Computed values

According to RPBE//rev-vdW-DF2, the reaction Rh(CH2CHCHCH2)(Cp)* → Rh(cyclo[CCHCHCHCH])(CH2CHCHCH2)* + H* on Rh(111) precovered with 5.7 NH per nm² (periodic surface cell of 1.57 square nanometres) (remark: an adsorbate's ring lies on the surface, and has nearly left its metal; an adsorbed state may be short-lived; the reactant is unbound in this method, so this means little) has a forward activation barrier from the adsorbed reactant of 0.58 eV.
At the optB88-vdW//rev-vdW-DF2 level, CH3CH2OH(ads) → CH2CH2OH(ads) + H(ads) on Ru(0001) with 2.9 nm⁻² of preadsorbed trimethylenemethane (1.02 nm² cell, tmm: trimethylenemethane) (remark: the same calculation in rev-vdW-DF2 missed its lab check on clean surfaces' barriers) shows a forward activation barrier from the adsorbed reactant of 1.55 eV, a reverse barrier height, Eb,rev, from products at infinite separation on the surface of 0.87 eV and a transition-state level on the energy profile, with the gas-phase reactant as zero of 1.14 eV.
At the r2SCAN+rVV10//rev-vdW-DF2 level, the reaction Ti(N(CH3)2)2Cl2* → Ti(N(CH3)2)2Cl* + Cl* on Al-terminated γ-TiAl(110) precovered with 5.8 C2H5 per nm² (periodic surface cell of 1.37 square nanometres) (remark: the same calculation in rev-vdW-DF2 missed its lab check on clean surfaces' barriers; the surface itself rearranges; the barrier may be too high, as the path starts above the reactants' lowest state; the energy of spin polarization is rev-vdW-DF2's; the program warned about an electronic state; the layer rearranges into a higher form than its reference, and a lower one may exist; may include a further rebuilding of the surface; the slab's lower magnetic state isn't used) shows a forward activation barrier from the adsorbed reactant of 1.06 eV.
At the rev-vdW-DF2 level, the elementary step HCHO* + * → CH2* + O* on Ir(100) (remark: this method missed its lab check) shows a forward activation barrier from the adsorbed reactant of 0.81 eV and a transition-state level on the energy profile, with the gas-phase reactant as zero of -0.67 eV.
According to rev-vdW-DF2, the reaction Al(CH3)3Cl* → Al(CH3)2Cl* + CH3* on Al/Cu-terminated θ-CuAl2(101) (remark: this method missed its lab check) has a forward activation barrier from the adsorbed reactant of 0.18 eV.
According to rev-vdW-DF2, the splitting of CHCHCHCHCH* into CHCHCHCH* and CH* on the Ni2Al3(10-11) surface with aluminum as the outermost layer (remark: this method missed its lab check) has a forward activation barrier from the adsorbed reactant of 0.90 eV.
At the r2SCAN+rVV10//rev-vdW-DF2 level, the reaction AlFI* → AlI* + F* on Al-terminated NiAl(100) (remark: the same calculation in rev-vdW-DF2 missed its lab check) shows a forward activation barrier from the adsorbed reactant of 0.33 eV.
According to optB88-vdW//rev-vdW-DF2, the reaction HCHO* → CH2* + O* on Si/Ti-terminated Ti5Si3(0001) (remark: the same calculation in rev-vdW-DF2 missed its lab check; the program warned about an electronic state) has a forward activation barrier from the adsorbed reactant of 0.59 eV and a transition-state level on the energy profile, with the gas-phase reactant as zero of -2.56 eV.
According to RPBE//rev-vdW-DF2, the decomposition of adsorbed Si2Cl6 to adsorbed SiCl2SiCl3 and adsorbed Cl on silicon-terminated CoSi2(111) with 16.1 preadsorbed silicon atoms per square nanometer (periodic surface cell of 1.12 square nanometres) (remark: the reactant is unbound in this method, so this means little) has a forward activation barrier from the adsorbed reactant of 1.21 eV.
According to rev-vdW-DF2, SiH4* → SiH3* + H* on Mo(321) precovered with 6.3 I/nm² (periodic surface cell of 1.11 square nanometres) (remark: this method missed its lab check on clean surfaces' barriers; an adsorbed state may be short-lived; it may split as it lands) has a forward activation barrier from the adsorbed reactant of 0.01 eV.
At the r2SCAN+rVV10//rev-vdW-DF2 level, the decomposition of SiHCl3* into SiCl3* and H* over Ni/Si-terminated NiSi(010) (lattice constants ordered b < a < c) (remark: the same calculation in rev-vdW-DF2 missed its lab check) shows a forward activation barrier from the adsorbed reactant of 0.00 eV and a transition-state level on the energy profile, with the gas-phase reactant as zero of -1.24 eV.
At the r2SCAN+rVV10//rev-vdW-DF2 level, the MoSi2(110) surface step MoO(OH)Cl2(a) → MoO2Cl2(a) + H(a) (tetragonal phase, Mo/Si-terminated) (remark: the same calculation in rev-vdW-DF2 missed its lab check) shows a forward activation barrier from the adsorbed reactant of 1.01 eV.
According to optB88-vdW//rev-vdW-DF2, CH3NH(ads) → CH3N(ads) + H(ads) on RuAl(110) with mixed Al/Ru termination (remark: the same calculation in rev-vdW-DF2 missed its lab check) has a forward activation barrier from the adsorbed reactant of 0.64 eV.
At the RPBE//rev-vdW-DF2 level, SiHCl3* → SiHCl2* + Cl* on the Ni-terminated δ-Ni2Si(100) surface (b < a < c setting) with 13.4 Si/nm² preadsorbed (periodic surface cell of 1.05 square nanometres) (remark: the reactant is unbound in this method, so this means little) shows a forward activation barrier from the adsorbed reactant of 0.65 eV.
At the RPBE//rev-vdW-DF2 level, the elementary step SiH3CH3* → SiH2CH3* + H* on Mo3Si(110) (Si termination) with CO pre-adsorbed at 3.0 per nm² (periodic surface cell of 1.35 square nanometres) shows a forward activation barrier from the adsorbed reactant of 0.24 eV, a reverse barrier height, Eb,rev, from products at infinite separation on the surface of 0.27 eV, a transition-state level on the energy profile, with the gas-phase reactant as zero of -0.46 eV and a change in apparent activation energy relative to the clean surface, both measured from the gas phase of -0.02 eV.
At the RPBE//rev-vdW-DF2 level, the reaction PtO(Cp)* → PtO* + (Cp)* on Pt(111) (remark: an adsorbate's ring lies on the surface, and has nearly left its metal) shows a forward activation barrier from the adsorbed reactant of 0.71 eV.
At the optB88-vdW//rev-vdW-DF2 level, the dissociation step *Ti(HI)(NH)I3 → *Ti(NH)I3 + *HI on the (100) facet of TiN terminated by both N and Ti (remark: the same calculation in rev-vdW-DF2 missed its lab check) shows a forward activation barrier from the adsorbed reactant of 0.07 eV.
At the r2SCAN+rVV10//rev-vdW-DF2 level, the reaction SiH2Cl2* → SiHCl2* + H* on Si-terminated MnP-type RhSi(011) (axes b < a < c) precovered with 4.4 CH2CHCH2 per nm² (periodic surface cell of 1.58 square nanometres) (remark: the same calculation in rev-vdW-DF2 missed its lab check on clean surfaces' barriers; the layer rearranges into a higher form than its reference, and a lower one may exist; DFT didn't follow the whole path) shows a forward activation barrier from the adsorbed reactant of 1.12 eV, a reverse barrier height, Eb,rev, from products at infinite separation on the surface of 1.80 eV, a transition-state level on the energy profile, with the gas-phase reactant as zero of 0.74 eV and a change in apparent activation energy relative to the clean surface, both measured from the gas phase of 1.28 eV.